| compound | symmetry | theory | remark | result | expt. |
|---|---|---|---|---|---|
| spinel CoFe2O4 | Fd-3m | hybrid DFT (HSE06) | - | magnetic moment 1.0 μB per atom | saturation moment per atom = 0.529 μB (spinel, 0 K) |
| ordered ZnSe0.5S0.5 | No. 160 | DFT (r2SCAN) | - | magnetic moment 0.0 μB per atom | - |
| O6 Sr2 Te1 Zn1(110) slab | No. 12 | DFT (r2SCAN) | may be polar | surface energy 1.7 J/m² | - |
| Cu2Hg3P10 | R3m | DFT (r2SCAN) | - | shear modulus 47 GPa; Young's modulus 115 GPa | - |
| Ca3(PO4)2 | R-3m | hybrid DFT (HSE06) | - | computed least direct gap 7.48 eV | - |
| Ag2 Cu2 O3 | No. 141 | DFT (r2SCAN) | - | largest atomic moment 0.58 μB; magnetisation 0.00 T; lead of parallel spins over the best other order -44 meV per magnetic atom | - |
| In7 K2(0001) slab | No. 164 | DFT (r2SCAN) | - | work function 2.6 eV | - |
| Heusler Co2MnSi | Fm-3m | DFT (r2SCAN) | - | density 7.66 g/cm³; energy above competing phases -122 meV/atom; cohesive energy 4.83 eV/atom; states at Fermi level 0.28 per eV per atom | - |
| La2Ti3O8I2 | Pbcn | r2SCAN+rVV10 | - | volume 17 Å³ per atom | - |
| N2 Si1 Sr1 | No. 14 | AMSET (on r2SCAN's bands) | - | mobility of electrons in the cell 40.3 cm²/(V s); mobility of holes in the cell 9.5 cm²/(V s) | - |
| S3 Zr1 | No. 11 | G0W0 with the Bethe-Salpeter equation (from r2SCAN) | estimated for the indirect exciton, with the direct one at 2.09 eV | computed optical gap by G0W0 and the Bethe-Salpeter equation 2.01 eV | optical gap = 2.2 eV (ZrSe3 type, optical absorption) |
| K2SiN2 | I-42d | DFT (r2SCAN) | - | shear modulus 84 GPa; Young's modulus 203 GPa | - |